First-principles data

GGA-PBEsol predicts that Tl$_{3}$CaCdTa$_{3}$O$_{14}$ [C2/c, #15] has a net magnetic moment μ of 0.0 Bohr magnetons per atom.

r2SCAN+rVV10 predicts that Mg$_{2}$ZnTe$_{3}$ [Cc, #9] has an average volume per atom of 32 Å3/atom.

r2SCAN+U predicts that SrCu$_{2}$Mo$_{2}$O$_{8}$ [P-1, #2] (no spin) has an average volume per atom of 14 Å3/atom.

r²SCAN gives PaOs$_{2}$Si$_{2}$ [I4/mmm, #139] (remark: the magnetic order is undecided) a maximum local moment m$_{max}$ of 0.18 μB, a J$_{s}$ of 0.03 T, a spin polarization ratio at the Fermi energy (absolute value) of 18 % and a lowest energy among non-FM spin configurations, referenced to FM of 1 meV per magnetic atom.

r2SCAN+U+rVV10 gives NiCr2O7 [Cmcm] a ΔE$_{f}$ of -1.5 eV atom⁻¹.

r2SCAN+rVV10 gives Ag$_{2}$PbTe$_{3}$ [P-3m1, #164] an average volume per atom of 27 Å3/atom.

r2SCAN+rVV10 predicts that tI32-BaGe$_{3}$ has an average volume per atom of 24 Å3/atom.

r²SCAN gives Sn$_{7}$Nb$_{4}$O$_{24}$ [P2/m, #10] a net magnetic moment μ of 0.0 Bohr magnetons per atom.

r²SCAN gives the (111) Li$_{2}$LaOs$_{2}$O$_{7}$ surface [Cmc2$_{1}$, #36] a surface energy of 1.1 J/m².

r²SCAN predicts that CaLaAgHgO$_{4}$ [P2/m, #10] has a ΔE$_{f}$ of -2.1 eV atom⁻¹.

r²SCAN gives the (001) surface of Sc2Ti3C2N3 [I4/mmm] a vacuum work function of 2.5 eV.

r²SCAN gives the (21-31) Sc$_{3}$GaO$_{6}$ surface [R-3, #148] a surface energy of 1.4 J/m².

r²SCAN gives LuNi$_{4}$Si [Cmmm, #65] a shear modulus of elasticity of 84 GPa and a Young modulus of 218 GPa.

r2SCANh gives Ag$_{15}$MgSiP$_{15}$N$_{32}$ [P1, #1] an average volume per atom of 11 Å3/atom.

HSE gives AgAlP$_{2}$S$_{6}$ [P-31c, #163] a calculated E$_{g}$ of 2.8 eV.

r2SCAN+rVV10, against HSE06's band edges predicts that interstitial H in IrAsTe [P213] has a donor level below the CBM of 0.07 eV, an acceptor level above the VBM of 1.38 eV, a deepest defect level measured from the nearest band edge of 0.07 eV and an E$_{f}$(H_i⁺, E$_{F}$ = E$_{VBM}$) of 0.66 eV.

r²SCAN predicts that Hf4Zr2N5 [C2/m] has a shear modulus of elasticity of 132 GPa and a Young modulus of 335 GPa.

r2SCAN+U gives NiTi(PO$_{4}$)$_{2}$ [Pnnm, #58] a formation energy of a surface O vacancy of 3.23 eV.

r²SCAN predicts that Sc7Hf12TiMo4N24 [P1] has an average volume per atom of 11 Å3/atom.

r2SCAN+rVV10 gives Rb$_{2}$TlAs$_{2}$Cl$_{9}$ [P-3m1, #164] an average volume per atom of 27 Å3/atom.

r2SCAN+rVV10 predicts that AgNiVO$_{4}$ [Pnma, #62] has a shear modulus of elasticity of 44 GPa and a Young modulus of 120 GPa.

HSE predicts that MgCrO4 [Cmcm] has a ΔE$_{f}$ of -1.9 eV atom⁻¹. Measurements on MgCrO4 (phase not stated) find a formation enthalpy of -318.3 kcal/mol.

r²SCAN gives the (100) surface of Li4WO5 [C2/c] a surface energy of 0.7 J/m².

r²SCAN gives MnAl$_{31}$O$_{47}$F [P1, #1] a shear modulus of elasticity of 154 GPa and a Young modulus of 382 GPa.

r2SCAN+rVV10 gives KYCdSeS2 [R3m] a net magnetic moment μ of 0.0 Bohr magnetons per atom.

HSE gives Ca3LaGdTh3Br24 [No. 6] a calculated E$_{g}$ of 3.2 eV.

r²SCAN gives a native oxygen interstitial in Rb$_{2}$Ba$_{22}$Si$_{8}$O$_{39}$ [P4/m, #83] a relaxation volume Ω$_{rel}$ of an interstitial oxygen atom of -2.8 Å³ and a change in the cell's net magnetic moment due to a single oxygen interstitial of 2 μB.

r2SCAN+rVV10 predicts that MgB$_{4}$ [Pnma, #62] has a ΔE$_{f}$ of -0.2 eV atom⁻¹. In the lab, MgB4 (Pnma) shows a formation enthalpy of -105.1 kJ/mol (298 K).

HSE predicts that Sc$_{8}$C$_{3}$O$_{6}$ [P-31m, #162] has a calculated E$_{g}$ of 1.2 eV.

GGA-PBEsol gives L12 NbZn$_{3}$ a ΔE$_{f}$ of -0.2 eV atom⁻¹.

r2SCAN, against HSE06's band edges predicts that Al on Hf's site in Hf2NbO2N3 [Cmcm] has a donor level below the CBM of 1.82 eV, an Al acceptor transition level relative to the VBM of 0.72 eV and a deepest defect level measured from the nearest band edge of 0.72 eV.

GGA-PBEsol gives the (112) TaCoSi surface [Pnma, #62] (no spin) a vacuum work function of 4.7 eV.